AgCuScF₆ [C2/c] by r²SCAN => rms displacement at 298 K (Sc, a) 0.117 Å, rms displacement at 298 K (Sc, b) 0.111 Å, rms displacement at 298 K (Sc, c) 0.149 Å, rms displacement at 298 K (F, a) 0.154 Å, rms displacement at 298 K (F, b) 0.148 Å, rms displacement at 298 K (F, c) 0.171 Å
GaCrTeO₆ [P4₂nm] by r2SCAN+U => energy above hull 0.0 meV/atom, density 6.12 g/cm³, formation energy with spin-orbit coupling -1.832 eV/atom
Cd₅Te₄Se [P3m1] by r2SCAN+rVV10 and r2SCAN => mean longitudinal polar phonon 21 meV
Ba₂NbF₈ [Cm] by r2SCAN and HSE06 => strongest infrared line 495 cm-1, strongest infrared line's intensity 704 km/mol, total infrared intensity 3268 km/mol, highest polar longitudinal frequency 609 cm-1